With PBEsol, we obtain for GaAlPdBa in R3m a bulk modulus B of 57 GPa.
With DD-RSH-CAM, we obtain for In₂CdSiAs₂P₂ in Fmm2 a computed band gap Eg of 1.44 eV.